Compound; System; Theory; Remark; Initial-state As 3d BE shift vs. pristine bulk (one atom, 1.4 Å from defect center) [eV]; Initial-state As 3d BE shift vs. the perfect crystal (avg. of 2 atoms, 2.9 Å from defect center) [eV]; Initial-state As 3d BE shift vs. the perfect crystal (avg. of 2 atoms, 3.3 Å from defect center) [eV]; Initial-state As 3d BE shift vs. pristine bulk (one atom, 3.9 Å from defect center) [eV]; Initial-state As 3d BE shift vs. pristine bulk (one atom, 4.4 Å from defect center) [eV]
GaAs; B(Ga)–Sn(Ga), net charge +1 e; DFT (r2SCAN); "such values missed their lab check; one k-point can split like atoms by about 0.3 eV"; 0.75; 0.46; 0.47; 0.42; 0.51